Calculated properties

PBE run on TiSnSe4 [P-3m1], +1.5% biaxial strain in the (0001) plane finished: DOS near E_F (about ±0.2 eV) = 0.205 states/eV per atom
LDA run on Pb4GeSn3 [P2], +2% uniaxial strain along [001], other dimensions held finished: DOS near E_F (about ±0.2 eV) = 0.129 states/eV per atom, E(ε) − E(0) = 2.460 meV/atom, uniaxial stress (tension positive) = 1.178 GPa
LDA run on body-centered cubic Nb finished: DOS near E_F (about ±0.2 eV) = 1.545 states/eV per atom, mean Fermi velocity ⟨v_F⟩ = 5.526 10⁵ m/s
LDA run on PtGe [P213] finished: DOS near E_F (about ±0.2 eV) = 0.300 states/eV per atom
PBEsol run on Al6TaW [P-6m2, hexagonal], on the lattice of TaWCu6 finished: DOS near E_F (about ±0.2 eV) = 0.443 states/eV per atom
r2SCAN run on Ge2Ni3RuSi2 [Pm, monoclinic] finished: DOS near E_F (about ±0.2 eV) = 0.236 states/eV per atom
LDA (VWN) run on AgAlCu [P3m1, trigonal] finished: DOS near E_F (about ±0.2 eV) = 0.295 states/eV per atom, mean Fermi velocity ⟨v_F⟩ = 9.310 10⁵ m/s
PBEsol run on Te2W, isolated sheet, -1.5% biaxial strain in its plane finished: DOS near E_F (about ±0.2 eV) = 0.186 states/eV per atom, E(ε) − E(0) = 7.755 meV/atom, mean in-plane 2D stress (positive = tensile) = -2.247 N/m
LDA run on CN2Nb4Si [C2/m, monoclinic], +3% biaxial strain in the (001) plane finished: DOS near E_F (about ±0.2 eV) = 0.399 states/eV per atom, E(ε) − E(0) = 27.25 meV/atom, avg. in-plane stress (+ = tension) = 10.57 GPa
PBE run on AlCMn3 [Pm-3m, cubic], at 10 GPa finished: DOS near E_F (about ±0.2 eV) = 0.700 states/eV per atom, spin polarization around the Fermi energy = -40.57 %, maximum spin magnetic moment on a single atom = 1.147 μB [experimental value: AlCMn3 (perovskite type, Pm-3m) at ambient pressure: ordered moment = 1.25 μB (for Mn)]
PBEsol run on AuCu [Pm-3m, cubic], on the lattice of CuZn finished: DOS near E_F (about ±0.2 eV) = 0.264 states/eV per atom, mean Fermi velocity ⟨v_F⟩ = 13.21 10⁵ m/s
PBE run on CoNi3Si4 [R3, rhombohedral], +1% biaxial strain in the (0001) plane finished: DOS near E_F (about ±0.2 eV) = 0.311 states/eV per atom, E(ε) − E(0) = 2.100 meV/atom, avg. in-plane stress (+ = tension) = 2.937 GPa
PW91 run on InSi [I-4m2, tetragonal], at 1.5 GPa finished: DOS near E_F (about ±0.2 eV) = 0.509 states/eV per atom, mean Fermi velocity ⟨v_F⟩ = 10.08 10⁵ m/s
r²SCAN+SOC run on BiGa [Pm-3m, cubic] finished: DOS near E_F (about ±0.2 eV) = 0.569 states/eV per atom
PBE run on CoFe6Pt [P4/mmm, tetragonal] finished: DOS near E_F (about ±0.2 eV) = 0.614 states/eV per atom, spin polarization around the Fermi energy = -36.20 %, maximum spin magnetic moment on a single atom = 2.748 μB
optB88-vdW run on IrZn [P63/mmc] (remark: doubtful) finished: DOS near E_F (about ±0.2 eV) = 0.647 states/eV per atom, mean Fermi velocity ⟨v_F⟩ = 5.858 10⁵ m/s